Calculated properties

| crystal | symmetry | system | theory | remark | result |
|---|---|---|---|---|---|
| a single Sn adatom on 4H-SiC(0001), with one H on each top Si atom | - | - | transition-state theory on rev-vdW-DF2 with r2SCAN+rVV10's prefactor | the same calculation in r2SCAN+rVV10 missed its lab check on barriers | rate per path of hopping in the easiest direction (25 °C) 5.5e+09 s⁻¹; rate per path of hopping in the easiest direction (100 °C) 1.4e+10 s⁻¹ |
| bare Cu(110) | - | ordered monolayer of the phosphonic acid C10H6F17O3P (R-PO(OH)2 → RPO3H* + ½ H2, R = 1H,1H,2H,2H-perfluorodecyl), 2.79 molecules per nm², 1 per cell | optB88-vdW on rev-vdW-DF2 geometries | not checked against measurements; noisy by about 0.05 eV | work function of the uncoated surface 4.76 eV |
| α-quartz SiO2(10-10) with 7.6 vicinal silanols per nm² | - | etch step (*O)3Si(OH) + HF(g) + H2O(g) → (*O)3SiF + H2O(g) + H2O(g) (HF replacing OH, with H2O as the proton's relay), 1.31 nm² cell | r2SCAN+rVV10 | - | zero-point correction to the co-adsorption energy of both molecules before reaction 0.18 eV; zero-point correction to the reaction energy (from the separated reactants to the separated products) 0.00 eV |
| unsupported 6-cation-layer Hf0.5Zr0.5O2 (001) slab cleaved from the monoclinic P21/c phase | - | Hf and Zr in alternate planes, with 4 H2O taken up on each face per 27 Å² cell | r2SCAN+rVV10 | not checked against measurements; some molecules are loosely bound and turn easily; sensitive to the arrangement of H | change from the bulk in the spacing between cation layers 2 and 3 (counted from the face with the higher vacuum level) 0.0 %; change from the bulk in the spacing between cation layers 3 and 4 (counted from the face with the higher vacuum level) 0.1 %; change from the bulk in the spacing between cation layers 4 and 5 (counted from the face with the higher vacuum level) 0.0 %; change from the bulk in the spacing between cation layers 5 and 6 (counted from the face with the higher vacuum level) 0.7 % |
| amorphous InGaZnO_x (In/Ga/Zn molar ratio 2/1/3) | - | Zn atom (bonded to 5 O; 3.33 Å from the defect) at an O vacancy (charge 0; the missing O was bonded to 1 In, 1 Ga and 2 Zn; nearest metals Zn at 1.6 Å, Zn at 1.6 Å, In at 2.0 Å, Ga at 2.3 Å and Zn at 3.3 Å) | r²SCAN | such values missed their lab check; a learned potential made the glass | quadrupole coupling C_Q of ⁶⁷Zn 15.6 MHz; field-gradient asymmetry η 0.62 |
| initially bare GaN(10-10), after replacing 2 N by 3 O at 6.1 places per nm² | - | reaction 2 N(surface) + 3 H2O(g) → 3 O(surface) + 2 NH3(g), 0.99 nm² cell | rev-vdW-DF2//r2SCAN+rVV10 | not checked against measurements | mean reaction energy (from zero up to this coverage) -2.60 eV; mean reaction energy (from 4.1 per nm² up to this coverage) -2.33 eV |
| amorphous InGaZnO_x (In/Ga/Zn molar ratio 1/3/6) | - | O atom (bonded to 1 In and 3 Zn; 2.70 Å from the defect) at an O vacancy (charge 0; the missing O was bonded to 1 Ga and 3 Zn; nearest metals Zn at 1.5 Å, Ga at 2.2 Å, Zn at 2.4 Å, Zn at 2.6 Å and Ga at 3.1 Å) | r²SCAN | such values missed their lab check; a learned potential made the glass; it may ionize in a larger cell | quadrupole coupling C_Q of ¹⁷O -4.51 MHz; field-gradient asymmetry η 0.18 |
| the gas-phase reaction CH2CCHCHCHCCH → CHCCHCHCHCCH + H | - | - | rev-vdW-DF2//PBE0-D3(BJ) | - | reaction enthalpy at 298 K 340.0 kJ/mol |
| amorphous Ga-Zn oxide (Ga:Zn = 1:1) | - | Ga atom (bonded to 4 O; 3.80 Å from the defect) at interstitial H (charge -1; as a hydroxyl; nearest metals Zn at 2.4 Å, Zn at 2.5 Å, Ga at 2.6 Å, Ga at 2.7 Å and Zn at 2.7 Å) | r²SCAN | such values missed their lab check; a learned potential made the glass; metals trap two of the electrons; includes a lasting rearrangement of the glass; the sign means little, as η is near 1 | quadrupole coupling C_Q of ⁷¹Ga -17.3 MHz; field-gradient asymmetry η 0.91 |
| reactant complex (RC) of the protolysis Al(CH3)2(OH)(g) + H2O(g) → Al(CH3)(OH)2(g) + CH4(g) | - | singlet | ωB97X-D3(BJ) | - | Al-C distance (bond that the reaction breaks) 1.96 Å; Al-C Mayer bond order (bond that the reaction breaks) 1.05; H-O distance (bond that the reaction breaks) 0.97 Å; H-O Mayer bond order (bond that the reaction breaks) 0.95; Al-O distance (bond that the reaction forms) 2.03 Å; Al-O Mayer bond order (bond that the reaction forms) 0.46 |
| H interstitial near where Al2O3 meets the (0001) face of Al0.25Ga0.75N | - | 0.9 Å into the Al0.25Ga0.75N from interface 2, the N face, (000-1), of Al0.25Ga0.75N against Al2O3, bonded to 1 N at charge +1, bonded to 2 Al at charge -1 | HSE06 | one site in one model; a metastable level; the H stays a proton, with its electrons on the stack's own atoms; its depth differs with its charge; this method missed its lab check | transition level above valence band of Al0.25Ga0.75N (0/-1) 1.93 eV; transition level below conduction band of Al0.25Ga0.75N (0/-1) 1.78 eV; transition level above valence band of amorphous Al2O3 (0/-1) 2.96 eV; transition level below conduction band of amorphous Al2O3 (0/-1) 2.48 eV |
| clean Ge(001)-2×1 | - | reaction Al(CH3)3(g) → Al(CH3)2* + CH3* (dissociative adsorption; the two halves go to the two atoms of one dimer) at whichever two nearby dimer atoms give the lowest path (bare Ge and bare Ge), 2.56 nm² cell | r2SCAN+rVV10 | - | zero-point correction to the reaction energy (from the separated reactants to the product) 0.08 eV |
| a (111) superlattice of perovskite BaTiO3 and CaTiO3 | - | 2 and 2 cation planes in turn, stress-free, space group R3, pseudocubic axes a ≤ b ≤ c | PBEsol | not checked against measurements | lattice constant a 3.911 Å; lattice constant b 3.911 Å; lattice constant c 3.911 Å; volume per formula unit 59.84 Å³; mean bond angle at the anions that join octahedra 164.5 degrees; largest deviation of a cell angle from 90° 0.2 degrees |
| layered hexagonal (held flat) GaN with Mg on 25% of the cation sites and Sn on 25% of the cation sites | - | stress-free, one quasi-random Ga24Mg12Sn12N48 cell | r²SCAN | the same calculation in HSE06 missed its lab check | calculated band gap (counting any defect levels) 0.65 eV |
| S_1 on clean AlN(10-10) | - | - | PBEsol | not checked against measurements | adsorption energy from the free atom (negative if bound) -3.871 eV |
| ZrO2, tetragonal, S.G. P42/nmc, cation sites 3.12% Ga and 3.12% V | - | stress-free, one quasi-random Zr30GaVO64 cell | LDA | not checked against measurements | mean optical permittivity 5.63 |
| Hf0.5Zr0.5O2, tetragonal, S.G. P42/nmc, cation sites 3.12% Y and 3.12% P | - | stress-free, one quasi-random Hf15Zr15YPO64 cell | r2SCAN+rVV10 | - | effective coordination number of P 4.0; mean bond length of P 1.564 Å; effective coordination number of O 3.2; mean bond length of O 2.106 Å |
| 5-atom magnesium nucleus on the clean monoclinic HfO2(-111) surface | - | lowest heaped or upright form | r2SCAN+rVV10 | - | shortest Mg-Mg distance within the cluster 2.87 Å; shortest distance to a surface O atom 1.93 Å; net Hirshfeld spin moment on the cluster 0.1 μB; adhesion energy against the free cluster frozen in this shape (positive if bound) 5.24 eV |
| A-La2O3 | - | defect pair of an yttrium atom occupying a lanthanum lattice site and a native oxygen interstitial, charge +2, at a 4-fold site of O, C1 symmetry, local vibrational mode: the 2nd highest of 2 | r²SCAN | the structure may be metastable in r2SCAN | share of the mode's kinetic energy (on an O 1.47 Å from the defect's O, the higher in share of 2 such) 0.32; share of the mode's kinetic energy (on the other of the defect's two O) 0.30; share of the mode's kinetic energy (on one of the defect's two O) 0.20; share of the mode's kinetic energy (on an O 1.47 Å from the defect's O, the lower in share of 2 such) 0.18; angle of the motion from the c axis (for the other of the defect's two O) 43 degrees |
| amorphous gallium zinc oxide with an atomic Ga:Zn ratio of 5:1 | - | Zn atom (bonded to 4 O; 2.46 Å from the defect) at interstitial H (charge -1; as H on metal; nearest metals Zn at 1.7 Å, Ga at 1.7 Å, Zn at 2.5 Å, Ga at 2.9 Å and Ga at 3.1 Å) | r²SCAN | not checked against measurements; a learned potential made the glass; usually not the lowest form at this charge; without the cell's charged background, about 0.2 eV higher per unit of positive charge; with the core hole its sign may differ | initial-state Zn 1s binding-energy shift (relative to its element's mean in the defect-free film) -0.35 eV; initial-state Zn 1s binding-energy shift (relative to the same atom without the defect) -0.12 eV |
| amorphous InGaZnO_x (In/Ga/Zn molar ratio 2/3/1) | - | O atom (bonded to 1 In, 1 Ga and 1 Zn; 3.54 Å from the defect) at interstitial H (charge -1; as a hydroxyl; nearest metals Zn at 2.4 Å, Ga at 2.6 Å, In at 2.7 Å, In at 2.8 Å and Ga at 3.0 Å) | HSE06 on r2SCAN geometries | such values missed their lab check; a learned potential made the glass; it may ionize in a larger cell; metals trap two of the electrons, and in HSE06 such forms are almost never as stable as charge +1 | quadrupole coupling C_Q of ¹⁷O 3.91 MHz |
| Ni_6 on β-Si3N4(10-10) (4.5 NH2 nm⁻² and 4.5 NH nm⁻²) | - | lowest form found, unreacted with the surface | PBEsol | the same calculation in r2SCAN+rVV10 missed its lab check; an atom lies within the surface | energy per atom relative to the bulk metal 1.88 eV; binding energy per atom against free atoms (positive if bound) 3.58 eV; energy to split into adsorbed clusters of 3 and 3 atoms 1.53 eV |
| monoclinic ordered Sc0.125Al0.875N | Cm, #8 | cerium atom occupying a scandium lattice site, an ordered alloy | HSE06 | a further charge may be stable; not checked against measurements | lowest stable charge 0.00 e |
| orthorhombic PdSi | Pnma, #62 | free-standing 1.84 nm thick (001) film, 24 atomic layers, both faces Si-terminated and cut 0.73 Å above the next Pd layer, 300 K, current along [100] | RPBE on rescaled r2SCAN geometries | not checked against measurements | ballistic conductance per width (Fermi level shifted by -0.2 eV) 9.34 G₀/nm; ballistic conductance per width (Fermi level shifted by -0.1 eV) 8.85 G₀/nm; ballistic conductance per width (Fermi level shifted by +0.1 eV) 11.5 G₀/nm; ballistic conductance per width (Fermi level shifted by +0.2 eV) 12.9 G₀/nm |